Calculated properties

| crystal | case | functional | result |
|---|---|---|---|
| fourth transition state in the aqueous cleavage of the V-O bond of VO(OH)2-OVO(OH)2 (a cluster model of V2O5) by H2O2 (keeping its O-O bond) | 3 further explicit waters, etchant at 1 mol/L, a path on which the metal first binds the new group; at this point: H transfer | ωB97M-V/SMD//B3LYP-D4 | V-O Wiberg bond order (bond to the leaving group) 0.59; intrinsic atomic orbital charge on the central V 1.46 e; intrinsic atomic orbital charge on the leaving O -0.81 e |
| transition state in the aqueous cleavage of the V-O bond of VO(OH)2-OVO(OH)2 (a cluster model of V2O5) by OH⁻ | 3 further explicit waters, etchant at 1 mol/L, hydrolysis; at this point: V-O breaks | ωB97M-V/SMD//B3LYP-D4 | V-O Wiberg bond order (bond to the leaving group) 0.11; intrinsic atomic orbital charge on the central V 1.43 e; intrinsic atomic orbital charge on the leaving O -0.74 e |
| first transition state for V-O bond cleavage by F⁻ in the V2O5 cluster model VO(OH)2-OVO(OH)2 in water | 3 further explicit waters, etchant at 1 mol/L, a path on which the metal first binds the new group; at this point: V-F forms and H transfer | ωB97M-V/SMD//B3LYP-D4 | V-O Wiberg bond order (bond to the leaving group) 0.87; intrinsic atomic orbital charge on the central V 1.49 e; intrinsic atomic orbital charge on the leaving O -0.79 e; V-F Wiberg bond order (forming bond) 0.14 |